(001) tetragonal CaNi₄Ge₆ surface in I4̄2m, No. 121, film thickness 8.7 Å by MVS => DOS within ~0.2 eV of EF 0.416 states/eV per atom
(100) orthorhombic SrLa₇ surface in Immm, No. 71, film thickness 5.5 Å by HSE06 (remark: doubtful) => DOS within ~0.2 eV of EF 1.047 states/eV per atom
Ta5Mo2 in R-3m, (0001) surface, 19.5 Å film by r2SCAN => DOS within ~0.2 eV of EF 1.045 states/eV per atom
GdCd2 in P6/mmm by PBEsol => DOS within ~0.2 eV of EF 0.806 states/eV per atom, Fermi velocity averaged over the Fermi surface 4.007 10⁵ m/s, spin polarisation of the electronic states near the Fermi level 0.91 %, maximum site-projected spin moment 7.231 μ_B
(101̄0) hexagonal HfAgZn surface in P6̄2m, No. 189, film thickness 13.4 Å by PBEsol => DOS within ~0.2 eV of EF 0.762 states/eV per atom
(010) monoclinic La₆Co₂N surface in C2/m, No. 12, film thickness 3.8 Å by r2SCAN => DOS within ~0.2 eV of EF 1.137 states/eV per atom
tetragonal Mg₄ScZn₅ in P4/mmm, No. 123 by PBEsol (remark: doubtful) => DOS within ~0.2 eV of EF 0.413 states/eV per atom
(100) tetragonal LaSnSe surface in P4/nmm, No. 129, film thickness 12.5 Å by LDA => DOS within ~0.2 eV of EF 0.575 states/eV per atom
(112̄0) trigonal Ag₃Cu₂Al₃ surface in P3m1, No. 156, film thickness 4.3 Å by r2SCAN (remark: doubtful) => DOS within ~0.2 eV of EF 0.366 states/eV per atom
TiPtAu, (001) slab, thickness ≈ 8 Å, indices referred to the ordered cell, Zn substituted for the outermost Au by PBEsol => DOS within ~0.2 eV of EF 0.667 states/eV per atom
BaSc2As2 in I4/mmm, (101) surface, 12.5 Å film by r2SCAN => DOS within ~0.2 eV of EF 1.030 states/eV per atom
(112̄0) trigonal Cu₃Al surface in P3m1, No. 156, film thickness 5.3 Å by r2SCAN+D4 => DOS within ~0.2 eV of EF 0.382 states/eV per atom
(101̄0) trigonal NiCuSb₂ surface in P3̄m1, No. 164, film thickness 3.5 Å by PBEsol => DOS within ~0.2 eV of EF 0.524 states/eV per atom
ScAuIn, (112̄0) slab, thickness ~9 Å, Ga replacing the outermost In atoms by OFR2 => DOS within ~0.2 eV of EF 0.963 states/eV per atom
(100) orthorhombic SrInP surface in Pnma, No. 62, film thickness 7.4 Å by PBEsol => DOS within ~0.2 eV of EF 0.399 states/eV per atom
tetragonal La₂Pt₂In in P4/mbm, No. 127 by PBEsol (remark: doubtful) => DOS within ~0.2 eV of EF 0.560 states/eV per atom